Computed values

formula  space group  case  functional  result
CoPtNi2Si4  Amm2  Amm2 order with 50% unlike pairs  HISS  DOS within ~0.4 eV of EF 0.201 states/eV per atom
cubic CoAuMnGe  F-43m  -  DFT (PBEsol)  mean atomic volume 13.9 Å^3/atom
tetragonal Ag4Cl2IBr  I-4  -  DFT (PBEsol)  conduction-band effective mass 0.20 m_e
Sr4N2FI  R-3m  -  HSE06 hybrid DFT  D_calc 4.758 g/cm³; nearest-neighbor distance averaged over all atoms 2.743 Å; lattice parameter a 3.895 Å; lattice parameter c 41.78 Å; mean I-site bond distance (CN = 6) 3.442 Å